Computed values

According to r2SCAN+rVV10, rutile TiO2 with 2 Sc for Ti and 1 O vacancy in 8 formula units (lowest arrangement found, (101) film clamped to the lattice of MoO2, space group P1) (remark: not checked against measurements; the film keeps a shear from its dopants' order) has a strain applied to the film plane via the basal-plane lattice parameter (tension positive) of 4.55 % and an in-plane misfit strain from the c lattice constant (tensile positive) of -8.97 %.